Simulation summary

Task: estimate the r2SCAN meta-GGA result for the Si_Ga-Li_Zn associate in InGaZnO₄ [#10] (Ga and Zn ordered in rows, charge 0, C1 symmetry, local vibrational mode: the highest of 4) (remark: its lab check passed, but had no case like this).
Answer: isotope shift of the harmonic wavenumber (³⁰Si in place of ²⁸Si at the defect's Si) -13.0 cm-1

Task: estimate the r2SCAN meta-GGA result for the Ga_Si-C_Si associate in alpha-quartz SiO₂ [#154] (charge -1, C1 symmetry, local vibrational mode: the 3rd highest of 5, in a phonon gap).
Answer: share of the mode's kinetic energy (on an O 1.43 Å from the defect's C) 0.35, share of the mode's kinetic energy (on an O 1.41 Å from the defect's C) 0.17, share of the mode's kinetic energy (on the defect's C) 0.15, share of the mode's kinetic energy (on a nearby Si, the highest in share of 3 such) 0.15, share of the mode's kinetic energy (on an O 1.42 Å from the defect's C) 0.04 and share of the mode's kinetic energy (on a nearby Si, the 2nd highest in share of 3 such) 0.03